Computed values

| Crystal | Space group | Case | Functional | Remark | Result |
|---|---|---|---|---|---|
| HfPtS₄ | #12 | - | PET-MAD-S 1.6+D3(BJ) (machine-learned potential) | without LO-TO splitting | highest zone-center phonon 344 cm-1 |
| (010) Sc₃Co₂Si₄ surface | #12 | 7.8 Å thick film | r²SCAN | - | surface energy 2.00 J/m2 |
| (100) TlInF₃ surface | #139 | 4.3 Å thick film | HSEsol | - | calculated smallest direct gap 4.932 eV |
| MoPt2Si3 | Pmc21 | Ir substituting for Pt (10-fold site), 1 in 8 | r²SCAN | - | density of states within about 0.4 eV of the Fermi level 0.182 states/eV per atom |
| (110) TiRuRhZn surface | #99 | 6.5 Å thick film | r²SCAN | - | mean distance to the nearest neighbour 2.547 Å; distance between the film's outermost nuclei 4.608 Å; shortest distance between two atoms 2.520 Å |
| VSn₄S₅Se₅ | #156 | - | rVV10 | - | density of states within about 0.4 eV of the Fermi level 0.310 states/eV per atom; spin polarisation near the Fermi level 56.16 %; largest spin moment on one atom 1.400 μB |
| (100) LaNiCuSi₂ surface | #119 | 6.1 Å thick film | AM05 | doubtful: it includes the strain energy of another functional's geometry | surface energy 1.77 J/m2 |
| ordered PbSe₀.₃₇₅Te₀.₅S₀.₁₂₅ | #6 | - | vdW-DF3-opt1 | doubtful: it includes the strain energy of another functional's geometry | energy of mixing from Pb8Se3Te5 and Pb8Se3S5 in the P2/m structure 17.24 meV/atom |